{"compound": "α-cristobalite SiO2(101) with 4.9 single silanols per nm²", "system": "reaction O-SiHCl2* + H2O + H2O → O-SiHCl(OH)* + HCl + H2O (co-reactant's ligand exchange; following O-H* + SiHCl3 → O-SiHCl2* + HCl; the grafted Si is bonded to one O of the surface), 1.63 nm² cell", "method": "ωB97M-V//r2SCAN+rVV10 with a CCSD(T) cluster correction", "remark": "r2SCAN+rVV10 missed its lab check on barriers; a higher saddle may lie on the way", "activation energy with respect to the adsorbed reactant [eV]": 0.73, "apparent activation energy (TS relative to the separated reactants) [eV]": -0.45, "activation energy of the reverse reaction starting from the adsorbed products [eV]": 0.65, "ΔE‡_overall, largest rise from any state to a subsequent one, desorption step included [eV]": 0.81}
{"compound": "Si(100)-2×1:H, with a single H on every dimer atom", "system": "reaction MoOF4 → MoOF3* + F* (opening one of the surface's Si-Si bonds), lateral cell area: 1.18 nm²", "method": "HSE06-D3(BJ)//r2SCAN+rVV10", "remark": "r2SCAN+rVV10 missed its lab check on barriers; a lower path may exist; a spin crossing wasn't calculated; a structure isn't fully relaxed; an electron probably moves on adsorption", "energy barrier with respect to the adsorbed state [eV]": 1.04}